With a collision-limit estimate on PBE0-D3(BJ) with Lindemann falloff, we obtain for the gas-phase reaction RuH2(PF3)4 → RuH2(PF3)3 + PF3 (remark: not checked against measurements) an upper-limit log10 k (k in s⁻¹) at 300 °C with 100 Pa of N2 as bath gas of 2.1. Calculations on the gas-phase reaction HfI3 → HfI2 + I with a collision-limit estimate on PBE0-D3(BJ) with Lindemann falloff (remark: not checked against measurements) yield an upper-limit log10 k (k in s⁻¹) at 300 °C with 100 Pa of N2 as bath gas of -18.8. With a collision-limit estimate on CCSD(T)//PBE0-D3(BJ) with Lindemann falloff, we obtain for the gas-phase reaction Al(CH3)Cl2 → Al(CH3)Cl + Cl (remark: not checked against measurements) an upper-limit log10 k (k in s⁻¹) at 300 °C with 100 Pa of N2 as bath gas of -28.2.